DFT results

Crystal & Space group & Theory & Result \\
\hline
orthorhombic Tl2GeF4 & Fmm2 & DFT-r2SCAN & electrons per atom (filled shells, Tl 6s) 1.9; band centre from the valence band top (filled shells, Tl 6s) -3.09 eV; electrons per atom (filled shells, Tl 6p) 0.5; band centre from the valence band top (filled shells, Tl 6p) -3.38 eV; electrons per atom (filled shells, Ge 4s) 1.5; band centre from the valence band top (filled shells, Ge 4s) -4.38 eV \\
ZrCoRhAl & F-43m & DFT-r2SCAN & electrons per atom (filled shells, Zr 4d) 3.1; band centre from the Fermi level (filled shells, Zr 4d) -2.89 eV; electrons per atom (filled shells, Co 3d) 7.8; band centre from the Fermi level (filled shells, Co 3d) -2.16 eV; electrons per atom (filled shells, Rh 4d) 8.3; band centre from the Fermi level (filled shells, Rh 4d) -3.17 eV \\
triclinic C9H10N4S2 & P-1 & r²SCAN+rVV10 & electrons per atom (filled shells, C 2p) 2.7; band centre from the valence band top (filled shells, C 2p) -5.58 eV; electrons per atom (filled shells, H 1s) 0.6; band centre from the valence band top (filled shells, H 1s) -6.83 eV; electrons per atom (filled shells, N 2p) 3.6; band centre from the valence band top (filled shells, N 2p) -5.28 eV \\
monoclinic LaCrO4(OH) & P2_1/c & DFT-r2SCAN & electrons per atom (filled shells, O 2p) 4.7; band centre from the valence band top (filled shells, O 2p) -2.06 eV; electrons per atom (filled shells, H 1s) 0.3; band centre from the valence band top (filled shells, H 1s) -4.56 eV \\